Ga(SeO4)F [C2/c] was studied in HSE06, where its V/N equals 12.9 Å³ per atom.